First-principles data

HSEsol gives the (010) surface of Ca2AlGeAs (space group P21/m) (16.9 Å film) an ionization potential of 3.94 eV.
r²SCAN gives ordered InP0.125As0.75Sb0.125 (space group Fmm2) a lattice constant a of 8.691 Å, a lattice constant b of 17.36 Å and a lattice constant c of 12.25 Å.